{"compound": "ZnGaAsS", "space_group": "Pmn21", "method": "r2SCAN+rVV10", "bulk modulus B_0 [GPa]": 76}
{"compound": "Mn3Co2", "space_group": "P4132", "method": "r2SCAN", "bulk modulus B_0 [GPa]": 119}